CaTiSeO6 (P312) by MACE-MPA-0 (machine-learned potential) → volume 12.5 Å³/atom
Mg2Pd3Sn (P-3m1), (10-10) surface, 11.7 Å film by AM05 → work function 3.35 eV